Calculated properties

NbSiGeC (R3m) by DFT-PBE -> formation energy from the elements 0.30 eV/atom
bridgmanite (magnesium metasilicate) by DFT-PBEsol -> formation energy from the elements -2.79 eV/atom [measured: formation enthalpy -1445.1 kJ/mol (perovskite (orthorhombic), 298 K)]
theta-TaN (P-6m2) by BLYP (remark: doubtful: it includes the strain energy of another functional's geometry) -> formation energy from the elements -1.02 eV/atom [measured: TaN (phase not stated): formation enthalpy -252 kJ/mol (298 K)]
WSbI (P6̄m2) by DFT (LDA) -> formation energy from the elements 0.39 eV/atom